1. (010)-oriented Tb$_6$CoTe$_2$ surface in Pmc2$_1$, orthorhombic, outermost layer Tb, subsurface Te: r²SCAN+rVV10 mean in-plane tensile surface stress 0.0 N/m
2. CuGaTeSe in Cc, (110) surface, ending in Te over Ga, from the bulk band edges: r²SCAN+rVV10 E$_{vac}$ − E$_{CBM}$ 4.22 eV